Simulation summary

At the hybrid DFT (HSE06) level, an isolated sheet of AlCoCl6 (C2, #5) (2 ML) shows an E_vac − E_CBM of 4.97 eV. According to HSE06+D3(BJ), As substituting for S (next to 3 Sn) in HfSnSSe3 (P3m1) (1 in 6) has a calculated largest gap near EF of 0.681 eV and a calculated HOMO-LUMO gap of 0.000 eV. At the DFT (PBEsol) level, a neutral Ti vacancy (next to 3 C, 2 N and 1 O) in Ti8C4N3O (R-3m) (32-atom cell) shows an electronic density of states near the Fermi level (within about 0.4 eV) of 0.279 states/eV per atom. At the hybrid DFT (HSE06) level, the (10-10) surface plane of Y3PTe2 (P-3m1, #164) (14.3 Å thick film) shows a calculated band gap of 0.00 eV.